HSE12s predicts that Y2Si2O7 (space group Fd-3m) (+1% uniaxial strain along [110]) has a theoretical band gap Eg of 7.0 eV.

r²SCAN+D3(BJ) predicts that tetrafluoromethane phase II (P = 1 GPa) has a conduction-band effective mass of 0.66 mₑ.

GGA-PBEsol predicts that triclinic copper bismuth tungsten oxide CuBiW2O8 (space group P1, no. 1) (P = 10 GPa) (remark: doubtful: the gap is so narrow that the bands may be inverted) has a conduction-band effective mass of 0.53 mₑ.

TASK predicts that hexagonal La2O3 (space group P-3m1) (+3.6% shear strain between [0001] and [1-100]) (remark: doubtful) has a conduction-band effective mass of 1.53 mₑ.